Calculated properties

At the DFT-HSE06 level, the N_O-N_O associate in anatase (titanium dioxide) (minimum-energy configuration at every charge state) (remark: an unsure charge correction; not checked against measurements) shows a change in defect formation energy at +1.5% volumetric strain under hydrostatic deformation, charge state +4, Fermi level at the VBM of -373 meV, an E_form(ε_biax = +2%) − E_form(ε_biax = 0), (001) plane, q = +4, E_F = E_V of -577 meV and a formation enthalpy change of the defect in charge state +4 with uniaxial loading along [100] to +1% strain, preferred orientation, Fermi energy at the valence-band edge of -103 meV.